## freestanding HfO$_2$ membrane with (001) faces and 6 cation layers, derived from the monoclinic P21/c polymorph, 2×1 cell, bare, 1 Ca on Hf sites and 1 O vacancy per 53 Å² cell, dopants in the outermost cation layer
LDA on r²SCAN+rVV10 geometries results
remark: not checked against measurements
energy of solution per Ca ion, rock-salt CaO taken up, monoclinic HfO$_2$ given off: -1.210 eV per Ca
change in vacuum-level offset upon doping (face nearer the dopants minus far face): -0.88 eV

## InAlP2 (P-4m2), Co on In's site
r²SCAN with HSE06 band edges results
remark: this method missed its lab check
highest thermodynamically stable charge state: 1 e

## Ni3Si (Pm-3m), Nb on Si's site
optB86b-vdW on r²SCAN geometries results
remark: not checked against measurements
Nb impurity formation energy, referenced to bulk Nb and bulk Si: 0.90 eV

## Ge-I, tin–nitrogen complex (SnGe–NGe), total magnetization (μB): 1 for q = 0, 0 for q = -1
hybrid DFT (HSE06) results
(0/-1) CTL above the VBM: 0.48 eV
(0/-1) CTL below the CBM: 0.31 eV